- ReSSe (space group P3̄m1): OFR2 (remark: doubtful: it includes the strain energy of another functional's geometry) ΔE_f -0.18 eV atom⁻¹
- AgPt₇ (space group Fm3̄m): PET-OMat-S (machine-learned potential) ΔE_f -0.01 eV atom⁻¹
- Au₂C (space group P6₃/mmc): MS-B86bl ΔE_f 1.39 eV atom⁻¹
- SrPdSb (space group P-6m2): r²SCAN ΔE_f -1.02 eV atom⁻¹
- Au₄GaMg₄Sn₃ (space group P4̄3m): PBEsol ΔE_f -0.45 eV atom⁻¹
- Ta₃VW₂ (space group P4/mmm): HSE06 (remark: doubtful: it includes the strain energy of another functional's geometry) ΔE_f -0.05 eV atom⁻¹
- AlRu₃Ta₂ (space group Cmmm): SevenNet-l3i5 (machine-learned potential) (remark: doubtful: it relaxed to a cell whose proportions differ from the given one's by over 8%) ΔE_f -0.55 eV atom⁻¹
- AlCaGaS₄ (space group Cmcm): r²SCAN ΔE_f -1.45 eV atom⁻¹
- Mg₆S₅Te (space group Cm): PET-OMat-S+D3(BJ) (machine-learned potential) ΔE_f -1.27 eV atom⁻¹
- VCu (space group Pm-3m): PBEsol ΔE_f 0.29 eV atom⁻¹
- GeLi₂MgS₂Se₂ (space group C2): MS2 (remark: doubtful: it includes the strain energy of another functional's geometry) ΔE_f -1.08 eV atom⁻¹
- Au₃NbSe₂Te₂ (space group Cmm2): PBEsol ΔE_f -0.27 eV atom⁻¹